First-principles data

Ta3Nb5P8 in P1, neutral Nb vacancy (site 1 of 3), 32-atom cell by r2SCAN → mean outward relaxation of the nearest neighbours around the defect -0.011 angstrom, maximum host-atom displacement 0.081 angstrom